{"compound": "Mn2VS4", "space_group": "Cmmm", "method": "r2SCAN+rVV10", "total density of states (TDOS) at EF [per eV per atom]": 0.189}
{"compound": "orthorhombic FeAl2Ge", "space_group": "Cmcm, orthorhombic", "method": "DFT (r2SCAN)", "total density of states (TDOS) at EF [per eV per atom]": 0.37}
{"compound": "cubic trimanganese silicide", "space_group": "Pm-3m, cubic", "method": "DFT (r2SCAN)", "total density of states (TDOS) at EF [per eV per atom]": 0.451}
{"compound": "monoclinic MgTiNb2", "space_group": "P21/m, monoclinic", "method": "DFT (r2SCAN)", "total density of states (TDOS) at EF [per eV per atom]": 1.03}